Computed values

When rhombohedral MnGeF6 (R-3) is calculated with hybrid DFT (HSE06), the calculated band gap is 5.2 eV.